{"formula": "an O vacancy near the interface of SiO2 on Si(001)", "case": "3.1 Å into the amorphous SiO2 from interface 2, at a site bonded to 2 Si", "xc": "HSE06", "remark": "one site in one model; the defect moves or rebonds away from this site", "spin-only total magnetic moment of the supercell, charge state -2 [μ_B]": 0.00, "shortest Si···Si separation across the vacancy, charge state -2 [angstrom]": 4.88}
{"formula": "near-interfacial V_In defect with one H atom added, a-Al2O3 on a-In3GaZn2O8", "case": "2.3 Å into the a-In3GaZn2O8 from interface 1", "xc": "HSE06", "remark": "one site in one model", "spin-only total magnetic moment of the supercell, charge state 0 [μ_B]": 0.00, "d(H–O), shortest bond of the H atom, q = 0 [angstrom]": 0.987, "partial charge of the hydrogen atom from intrinsic atomic orbitals, charge state 0 [e]": 0.37}
{"formula": "a Si dangling bond (backed by three C) with P in place of the Si near the interface of SiO2 on the polar faces of 4H-SiC (model 3)", "case": "0.7 Å into the 4H-SiC from interface 1, the Si face, (0001), of 4H-SiC against SiO2", "xc": "HSE06", "remark": "one site in one model", "spin-only total magnetic moment of the supercell, charge state +1 [μ_B]": 1, "d(P–C), shortest bond of the P atom, q = +1 [angstrom]": 1.803, "partial charge of the phosphorus atom from intrinsic atomic orbitals, charge state +1 [e]": 0.96, "maximum on-site spin moment from Hirshfeld partitioning, on P, charge state +1 [μ_B]": 0.53}
{"formula": "near-interfacial V_O defect with one N atom added, a-Al2O3 on a-InGa3Zn2O8", "case": "5.2 Å into the a-Al2O3 from interface 1", "xc": "HSE06", "remark": "one site in one model", "spin-only total magnetic moment of the supercell, charge state +2 [μ_B]": 1, "d(N–O), shortest bond of the N atom, q = +2 [angstrom]": 1.34, "partial charge of the nitrogen atom from intrinsic atomic orbitals, charge state +2 [e]": -0.35, "maximum on-site spin moment from Hirshfeld partitioning, on N, charge state +2 [μ_B]": 0.58}
{"formula": "vacancy of N in free-standing monolayer h-BN", "xc": "HSE06", "remark": "such sites, shapes and spins missed their lab check", "net magnetic moment from spin at q = +1 [μ_B]": 0.0, "net magnetic moment from spin at q = 0 [μ_B]": 1, "net magnetic moment from spin at q = -1 [μ_B]": 0.0}
{"formula": "oxygen vacancy near the Si2N2O/Si(001) interface", "case": "1.8 Å from interface 2 in a-Si2N2O, coordinated by 2 Si", "xc": "HSE06", "remark": "one site in one model", "spin-only total magnetic moment of the supercell, charge state +2 [μ_B]": 0.00, "shortest Si···Si separation across the vacancy, charge state +2 [angstrom]": 4.30}
{"formula": "O vacancy with added NH near the interface of amorphous SiO2 on amorphous InGaZnO4", "case": "1.3 Å into the a-InGaZnO4 from interface 1", "xc": "HSE06", "remark": "one site in one model", "spin-only total magnetic moment of the supercell, charge state 0 [μ_B]": 0.00}
{"formula": "near-interface oxygen vacancy in a-HfO2/a-Al2O3", "case": "at a depth of 0.3 Å in amorphous Al2O3 from interface 2, with 1 Al and 2 Hf nearest neighbors", "xc": "HSE06", "remark": "one site in one model", "spin-only total magnetic moment of the supercell, charge state 0 [μ_B]": 0.00, "shortest distance between neighbouring atoms across the vacancy, Al-Hf, charge state 0 [angstrom]": 3.06}
{"formula": "an O vacancy with added 2 H near the interface of amorphous Al2O3 on amorphous InGaZnO4", "case": "1.6 Å into the amorphous InGaZnO4 from interface 2", "xc": "HSE06", "remark": "one site in one model; the passivant doesn't stay bonded at the defect", "spin-only total magnetic moment of the supercell, charge state +4 [μ_B]": 0.00}
{"formula": "Al-site Ga near the a-Al2O3/a-InGaZn4O7 interface", "case": "0.9 Å from interface 1 in a-Al2O3, coordinated by 4 O", "xc": "HSE06", "remark": "one site in one model", "spin-only total magnetic moment of the supercell, charge state 0 [μ_B]": 0.00, "d(Ga–O), shortest bond of the Ga atom, q = 0 [angstrom]": 1.821, "partial charge of the gallium atom from intrinsic atomic orbitals, charge state 0 [e]": 1.12}
{"formula": "pristine free-standing hexagonal SiO2 bilayer with one B atom on it", "case": "atom at the site where it lands", "xc": "r2SCAN+rVV10", "net magnetic moment [μ_B]": 1}
{"formula": "V_N near the interface of SiO2 and Si3N4, with SiO2 on top", "case": "0.7 Å from interface 1 in a-Si3N4, coordinated by 3 Si", "xc": "HSE06", "remark": "one site in one model; the defect moves or rebonds away from this site", "spin-only total magnetic moment of the supercell, charge state +1 [μ_B]": 0.00, "shortest Si···Si separation across the vacancy, charge state +1 [angstrom]": 3.04}
{"formula": "a vacancy of Se in free-standing monolayer PdSe2 (pentagonal)", "xc": "HSE06", "remark": "such sites, shapes and spins missed their lab check", "net magnetic moment from spin at q = +1 [μ_B]": 1, "net magnetic moment from spin at q = 0 [μ_B]": 0.0, "net magnetic moment from spin at q = -1 [μ_B]": 1, "net magnetic moment from spin at q = -2 [μ_B]": 0.0}
{"formula": "near-interfacial V_O defect with one F atom added, a-HfO2 on a-InGaZn4O7", "case": "0.2 Å into the a-HfO2 from interface 1", "xc": "HSE06", "remark": "one site in one model", "spin-only total magnetic moment of the supercell, charge state +1 [μ_B]": 0.00, "d(F–Hf), shortest bond of the F atom, q = +1 [angstrom]": 2.156, "partial charge of the fluorine atom from intrinsic atomic orbitals, charge state +1 [e]": -0.55}
{"formula": "near-interfacial V_O defect with one N atom added, a-HfO2 on a-In3GaZn2O8", "case": "0.5 Å into the a-In3GaZn2O8 from interface 2", "xc": "HSE06", "remark": "one site in one model", "spin-only total magnetic moment of the supercell, charge state +1 [μ_B]": 0.00, "d(N–O), shortest bond of the N atom, q = +1 [angstrom]": 1.483, "partial charge of the nitrogen atom from intrinsic atomic orbitals, charge state +1 [e]": -0.74}
{"formula": "an N vacancy with added S near the interface of Si3N4 on Si(001)", "case": "0.1 Å into the Si from interface 1", "xc": "HSE06", "remark": "one site in one model", "spin-only total magnetic moment of the supercell, charge state -1 [μ_B]": 0.00, "d(S–Si), shortest bond of the S atom, q = -1 [angstrom]": 2.169, "partial charge of the sulfur atom from intrinsic atomic orbitals, charge state -1 [e]": -0.39}
{"formula": "Fe_ad on free-standing ML 2H-WS2", "xc": "HSE06", "remark": "such sites, shapes and spins missed their lab check", "net magnetic moment from spin at q = +1 [μ_B]": 3, "nearest-neighbour Fe–S distance in charge state +1 [angstrom]": 2.32, "perpendicular height of the Fe atom above the sheet's outermost atomic plane for q = +1 [angstrom]": 1.39, "Bader charge on Fe (q = +1) [e]": 0.78, "net magnetic moment from spin at q = 0 [μ_B]": 4, "nearest-neighbour Fe–S distance in charge state 0 [angstrom]": 2.36}
{"formula": "adatom of S on free-standing monolayer MoS2 (2H) under 2% biaxial compression", "xc": "HSE06", "remark": "such sites, shapes and spins missed their lab check", "net magnetic moment from spin at q = 0 [μ_B]": 0.0, "net magnetic moment from spin at q = -1 [μ_B]": 1}
{"formula": "near-interface oxygen vacancy in a-HfO2/a-InGaZnO4", "case": "at a depth of 0.7 Å in amorphous InGaZnO4 from interface 1, with 1 Hf, 1 In and 1 Zn nearest neighbors", "xc": "HSE06", "remark": "one site in one model", "spin-only total magnetic moment of the supercell, charge state +1 [μ_B]": 1, "shortest distance between neighbouring atoms across the vacancy, Hf-In, charge state +1 [angstrom]": 3.44, "maximum on-site spin moment from Hirshfeld partitioning, on In, charge state +1 [μ_B]": 0.35}
{"formula": "an O vacancy with 2 La in place of 2 Hf beside it near the interface of monoclinic HfO2(001) on amorphous SiO2", "case": "0.7 Å into the monoclinic HfO2 from interface 1", "xc": "HSE06", "remark": "one site in one model", "spin-only total magnetic moment of the supercell, charge state -2 [μ_B]": 0.00}
{"formula": "interstitial La impurity in a-Si:H with hydrogen concentration of 10 at.%", "case": "charge state +2, ground-state site in each structural model, averaged over models", "xc": "r2SCAN", "remark": "a learned potential made the glass; charge or spin leaves the guest in some cells", "total spin magnetic moment [μ_B]": 1}